DFT results

Calculations on a (100)-oriented Sr<sub>5</sub>Se<sub>4</sub>Te surface [I4/m] (5.0 Å film) with GAM yield an ionisation energy of 4.4 eV. Calculations on the neutral Sb self-interstitial (Sb<sub>i</sub>) in In<sub>3</sub>Al<sub>3</sub>P<sub>4</sub>Sb<sub>2</sub> [P1] (48-atom cell) with AM05 (remark: doubtful) yield a total magnetic moment per cell of 0.247 Bohr magnetons and a maximum site-projected spin moment of 0.036 Bohr magnetons. With r²SCAN, we obtain for Pt substituting for Si in orthorhombic MgSiN2 [Pna21] (1 in 8) a ΔE<sub>sub</sub> of 8.5 eV. With HSE06, we obtain for N on the O site (N<sub>O</sub>) (site 1 of 4) in CuZnP<sub>2</sub>O<sub>7</sub> [C2] (1 in 28) (remark: doubtful: it includes the strain energy of another functional's geometry) a ΔE<sub>sub</sub> of 4.7 eV. With r²SCAN, we obtain for a neutral Ca monovacancy (V<sub>Ca</sub>) in Ca<sub>2</sub>Mg<sub>5</sub>Y [I4/mmm] (32-atom cell) a density of states within about 0.4 eV of the Fermi energy of 0.682 states/eV per atom. With PBEsol, we obtain for Se substituting for As in CaMn2As2 [P-3m1] (1 in 12) a density of states within about 0.4 eV of the Fermi energy of 0.531 states/eV per atom, a total magnetic moment per cell of 0.001 Bohr magnetons and a maximum site-projected spin moment of 3.422 Bohr magnetons. Calculations on a (010)-oriented TaPd<sub>6</sub>Cu<sub>5</sub> surface [Cmmm] (5.9 Å film) with r²SCAN yield a γ<sub>surf</sub> of 1.6 J m⁻². With HISS, we obtain for a (100)-oriented LaCuO<sub>3</sub> surface [P2<sub>1</sub>/c] (12.8 Å film) (remark: doubtful: it includes the strain energy of another functional's geometry) a γ<sub>surf</sub> of 0.8 J m⁻². Calculations on a neutral La monovacancy (V<sub>La</sub>) in La<sub>4</sub>RhPd [P4/mcc] (24-atom cell) with HSE06 yield a density of states within about 0.4 eV of the Fermi energy of 0.864 states/eV per atom. Calculations on the (110) surface of Ta2WMo3N4 [P4mm] (4.2 Å film) with MACE-MPA-0 (machine-learned potential) yield a γ<sub>surf</sub> of 1.8 J m⁻². With MS0, we obtain for Ti<sub>3</sub>FeAl<sub>3</sub>Si<sub>2</sub> [P-62m] (remark: doubtful: it includes the strain energy of another functional's geometry) a formation energy from the elements of -0.5 eV atom⁻¹. Calculations on a (10-10)-oriented Na3As-type sodium phosphide surface (17.1 Å film) with LDA (remark: doubtful: it includes the strain energy of another functional's geometry) yield a γ<sub>surf</sub> of 0.9 J m⁻². Calculations on the (11-20) surface of CoAgCu2 [R3m] (3.9 Å film) with HSE06 yield a magnetic moment of 0.5 μ_B/atom. With AM05, we obtain for CoRhAs2P2 [Pc] (remark: doubtful: it includes the strain energy of another functional's geometry) a formation energy referenced to the P21/c phases of RhAsP and CoAsP of 24.82 meV atom⁻¹. With r²SCAN, we obtain for a (010)-oriented Mn<sub>6</sub>Rh<sub>5</sub>Pd surface [Cmmm] (6.4 Å film) a γ<sub>surf</sub> of 2.1 J m⁻². Calculations on Nb substituting for Si (site 2 of 2) in α-Si3N4 [P31c] (1 in 24) with r²SCAN yield an a-axis length of 7.810 Å, a c-axis length of 5.669 Å, a ⟨d<sub>NN</sub>⟩ (dopant site, 4-fold coordination) of 1.968 Å and a relative change in mean atomic volume of 2.119 %.